DFT results

formula  symmetry  system  method  result
SnMoO$_2$  C2/m  (001) slab, Sn termination above O and, on the other side, O termination above Mo  r2SCAN+rVV10  averaged surface energy E$_{surf}$ 0.74 J/m2; mean tensile surface stress τ (in-plane average) 0.3 N/m
Zr$_2$Au$_2$In  P4/mbm  (110) slab, 2 In termination above Zr and, on the other side, Zr termination above Au  r2SCAN  averaged surface energy E$_{surf}$ 1.60 J/m2; mean tensile surface stress τ (in-plane average) 1.8 N/m
ScPtIn  P$\bar{6}$2m  (11$\bar{2}$1) slab, half a plane of Pt termination above 2 Pt and, on the other side, half a plane of Pt termination above In  r2SCAN  averaged surface energy E$_{surf}$ 1.30 J/m2; mean tensile surface stress τ (in-plane average) 1.2 N/m
Zr$_6$MnSe$_2$  P$\bar{6}$2m  (11$\bar{2}$0) slab, 2 Zr termination above MnSe$_2$ and, on the other side, Zr termination above 2 Zr  r2SCAN  averaged surface energy E$_{surf}$ 1.32 J/m2; mean tensile surface stress τ (in-plane average) 1.6 N/m
Gd5Y3O12  I212121  (011) surface, ending in GdO3 over GdY, GdO3 and O and, on the other side, ending in O over GdO  r2SCAN  averaged surface energy E$_{surf}$ 1.27 J/m2; energy of filled surface states above the top of the valence band 0.27 eV; lowest empty surface level below the bottom of the conduction band 0.57 eV; mean tensile surface stress τ (in-plane average) 0.3 N/m
BiAlS$_2$  C2/c  (20$\bar{1}$) slab, S termination above Al and, on the other side, Bi termination above S  r2SCAN  averaged surface energy E$_{surf}$ 0.47 J/m2; mean tensile surface stress τ (in-plane average) 0.9 N/m
SrPdIn$_2$  Cmcm  (001) slab, SrPd termination above In and, on the other side, In termination above In  r2SCAN  averaged surface energy E$_{surf}$ 1.00 J/m2; mean tensile surface stress τ (in-plane average) 0.5 N/m
TiNbFe$_4$  F$\bar{4}$3m  (110) slab, 2 Fe termination above TiNbFe$_2$ and, on the other side, TiNbFe$_2$ termination above 2 Fe  r2SCAN  averaged surface energy E$_{surf}$ 2.66 J/m2; mean tensile surface stress τ (in-plane average) 1.8 N/m